SrMg₂In (F-43m)
functional: DFT-HSE06
theoretical band gap: 0.00 eV

ordered Sn₀.₅Ge₀.₅ (Imm2)
functional: rev-vdW-DF2
theoretical band gap: 0.00 eV